Simulation summary

r2SCAN meta-GGA gives D024 Al₃Dy a states at the Fermi level per eV per atom of its element (Dy 5d) of 0.32 and a states at the Fermi level per eV per atom of its element (Al 3p) of 0.15.